RhPd2Ag [R-3m] by r²SCAN -> mean atoms-in-molecules (AIM) charge on Rh 0.08 e, mean atoms-in-molecules (AIM) charge on Pd -0.08 e, mean atoms-in-molecules (AIM) charge on Ag 0.09 e
RbKNa2Li12Si4O16 [I4/m, no. 87] by r²SCAN -> mean atoms-in-molecules (AIM) charge on Rb 0.85 e, mean atoms-in-molecules (AIM) charge on K 0.82 e, mean atoms-in-molecules (AIM) charge on Na 0.87 e, mean atoms-in-molecules (AIM) charge on Li 0.89 e, mean atoms-in-molecules (AIM) charge on Si 3.29 e, mean atoms-in-molecules (AIM) charge on O -1.70 e
Ca4Ni2Ga3 [C2/m, no. 12] by r²SCAN -> mean atoms-in-molecules (AIM) charge on Ca 1.24 e, mean atoms-in-molecules (AIM) charge on Ni -1.06 e, mean atoms-in-molecules (AIM) charge on Ga -0.94 e
LiCa3RuO6 [R-3c] by r²SCAN -> mean atoms-in-molecules (AIM) charge on Li 0.90 e, mean atoms-in-molecules (AIM) charge on Ca 1.58 e, mean atoms-in-molecules (AIM) charge on Ru 2.04 e, mean atoms-in-molecules (AIM) charge on O -1.28 e
RbMn3O8 [C2/m, no. 12] by r2SCAN+U -> mean atoms-in-molecules (AIM) charge on Rb 0.91 e, mean atoms-in-molecules (AIM) charge on Mn 2.03 e, mean atoms-in-molecules (AIM) charge on O -0.87 e
ScRhGa2 [Cmcm] by r²SCAN -> mean atoms-in-molecules (AIM) charge on Sc 1.60 e, mean atoms-in-molecules (AIM) charge on Rh -1.36 e, mean atoms-in-molecules (AIM) charge on Ga -0.12 e
C7H8BiBr3Te [P21/c] by r2SCAN+rVV10 -> mean atoms-in-molecules (AIM) charge on Bi 1.34 e, mean atoms-in-molecules (AIM) charge on C -0.13 e, mean atoms-in-molecules (AIM) charge on H 0.08 e, mean atoms-in-molecules (AIM) charge on Te 0.67 e, mean atoms-in-molecules (AIM) charge on Br -0.56 e
HgSe [P42/mnm, no. 136] by r2SCAN+rVV10 -> mean atoms-in-molecules (AIM) charge on Hg 0.44 e, mean atoms-in-molecules (AIM) charge on Se -0.44 e
MnCu4 [I4/m, no. 87] by r²SCAN -> mean atoms-in-molecules (AIM) charge on Mn 0.68 e, mean atoms-in-molecules (AIM) charge on Cu -0.17 e
CrNi9Ga2 [P4/mmm, no. 123] by r²SCAN -> mean atoms-in-molecules (AIM) charge on Cr 0.87 e, mean atoms-in-molecules (AIM) charge on Ni -0.20 e, mean atoms-in-molecules (AIM) charge on Ga 0.45 e
CaPd2Al2 [P4/nmm, no. 129] by r²SCAN -> mean atoms-in-molecules (AIM) charge on Ca 1.44 e, mean atoms-in-molecules (AIM) charge on Pd -2.22 e, mean atoms-in-molecules (AIM) charge on Al 1.51 e
ScTiCoNi [F-43m, no. 216] by r²SCAN -> mean atoms-in-molecules (AIM) charge on Sc 1.49 e, mean atoms-in-molecules (AIM) charge on Ti 1.26 e, mean atoms-in-molecules (AIM) charge on Co -1.31 e, mean atoms-in-molecules (AIM) charge on Ni -1.45 e
Zr2Se [P63/mmc] by r²SCAN -> mean atoms-in-molecules (AIM) charge on Zr 0.65 e, mean atoms-in-molecules (AIM) charge on Se -1.30 e
Cs2AgAt5 [Fmmm, no. 69] by r2SCAN+rVV10 -> mean atoms-in-molecules (AIM) charge on Cs 0.81 e, mean atoms-in-molecules (AIM) charge on Ag 0.21 e, mean atoms-in-molecules (AIM) charge on At -0.37 e
Ti2MoAl2 [C2/m, no. 12] by r²SCAN -> mean atoms-in-molecules (AIM) charge on Ti 0.95 e, mean atoms-in-molecules (AIM) charge on Mo -1.48 e, mean atoms-in-molecules (AIM) charge on Al -0.21 e
Sc5CoPt4 [P4/mmm] by r²SCAN -> mean atoms-in-molecules (AIM) charge on Sc 1.63 e, mean atoms-in-molecules (AIM) charge on Co -1.34 e, mean atoms-in-molecules (AIM) charge on Pt -1.70 e
La5Ir3In2 [I213] by r²SCAN -> mean atoms-in-molecules (AIM) charge on La 1.27 e, mean atoms-in-molecules (AIM) charge on Ir -1.94 e, mean atoms-in-molecules (AIM) charge on In -0.28 e
Ca2Cu6Sb5 [I4/mmm, no. 139] by r²SCAN -> mean atoms-in-molecules (AIM) charge on Ca 1.45 e, mean atoms-in-molecules (AIM) charge on Cu 0.00 e, mean atoms-in-molecules (AIM) charge on Sb -0.58 e
Sr2Rh4AuSb3 [P-4m2, no. 115] by r²SCAN -> mean atoms-in-molecules (AIM) charge on Sr 1.43 e, mean atoms-in-molecules (AIM) charge on Rh -0.64 e, mean atoms-in-molecules (AIM) charge on Au -0.53 e, mean atoms-in-molecules (AIM) charge on Sb 0.07 e
Ca5Al6O14 [Cmc21] by r²SCAN -> mean atoms-in-molecules (AIM) charge on Ca 1.60 e, mean atoms-in-molecules (AIM) charge on Al 2.55 e, mean atoms-in-molecules (AIM) charge on O -1.67 e
Nb9Ni4Si [I4/mcm] by r²SCAN -> mean atoms-in-molecules (AIM) charge on Nb 0.54 e, mean atoms-in-molecules (AIM) charge on Ni -0.93 e, mean atoms-in-molecules (AIM) charge on Si -1.13 e
TaNb12Pd3 [Pmmm, no. 47] by r²SCAN -> mean atoms-in-molecules (AIM) charge on Ta -0.51 e, mean atoms-in-molecules (AIM) charge on Nb 0.44 e, mean atoms-in-molecules (AIM) charge on Pd -1.60 e
SrCaPd2P2 [P-3m1, no. 164] by r²SCAN -> mean atoms-in-molecules (AIM) charge on Sr 1.43 e, mean atoms-in-molecules (AIM) charge on Ca 1.46 e, mean atoms-in-molecules (AIM) charge on Pd -0.56 e, mean atoms-in-molecules (AIM) charge on P -0.88 e
BaCeCuSe3 [Cmcm, no. 63] by r2SCAN+rVV10 -> mean atoms-in-molecules (AIM) charge on Ba 1.46 e, mean atoms-in-molecules (AIM) charge on Ce 1.77 e, mean atoms-in-molecules (AIM) charge on Cu 0.29 e, mean atoms-in-molecules (AIM) charge on Se -1.17 e